DFT results

La₃Ni₇Si₄ [C2/m] by r2SCAN → theoretical band gap Eg 0.00 eV